Simulation summary

corundum (Al2O3), defect pair of an yttrium substitutional on aluminum and a zinc substitutional on aluminum, charge 0, spin 1/2, about C1 symmetry, nucleus: O with 2 Al at 1.83 to 1.90 Å, 1 Zn at 2.05 Å and 1 Y at 2.10 Å, 2.3 Å from the atom with the most spin
functional: PBEsol on HSE06 geometries
¹⁷O isotropic hyperfine coupling constant: -34.7 MHz
anisotropic part b of the ¹⁷O hyperfine interaction (A∥ = a_iso + 2b): -30.3 MHz
nuclear quadrupole coupling constant of ¹⁷O: 3.60 MHz
site spin magnetisation (Voronoi-cell integration): 0.189 electrons

HfO2 (Pca21), titanium substitutional on hafnium, charge +2, spin 1, about C1 symmetry, nucleus: O with 3 Hf at 2.02 to 2.22 Å, 2.66 Å from the atom with the most spin
functional: DD-PBE0 on HSE06 geometries
remark: a lower, rearranged state exists; the electron may be partly the host's own
¹⁷O isotropic hyperfine coupling constant: -4.60 MHz
anisotropic part b of the ¹⁷O hyperfine interaction (A∥ = a_iso + 2b): -5.02 MHz
nuclear quadrupole coupling constant of ¹⁷O: 1.99 MHz
site spin magnetisation (Voronoi-cell integration): 0.063 electrons

monoclinic ZrO2 (P21/c), Ca on Zr's site next to Ti on Zr's site, charge -1, spin 1/2, about C1 symmetry, nucleus: O with 3 Zr at 2.05 to 2.18 Å, 2.76 Å from the atom with the most spin
functional: DD-PBE0 on HSE06 geometries
remark: this charge is never the stable one
¹⁷O isotropic hyperfine coupling constant: -2.41 MHz
anisotropic part b of the ¹⁷O hyperfine interaction (A∥ = a_iso + 2b): -3.09 MHz
nuclear quadrupole coupling constant of ¹⁷O: -0.61 MHz
site spin magnetisation (Voronoi-cell integration): 0.017 electrons

ordered Hf0.5Zr0.5O2 (Pc), defect pair of a tungsten substitutional on hafnium and a zirconium monovacancy, polar orthorhombic phase, Hf and Zr in alternate (001) planes, charge -3, spin 1/2, about C1 symmetry, nucleus: O with 1 W at 1.94 Å, 1 Zr at 2.21 Å and 1 Hf at 2.24 Å, 1.94 Å from the atom with the most spin
functional: PBEsol on HSE06 geometries
¹⁷O isotropic hyperfine coupling constant: 1.82 MHz
anisotropic part b of the ¹⁷O hyperfine interaction (A∥ = a_iso + 2b): -8.57 MHz
nuclear quadrupole coupling constant of ¹⁷O: 2.70 MHz
site spin magnetisation (Voronoi-cell integration): 0.068 electrons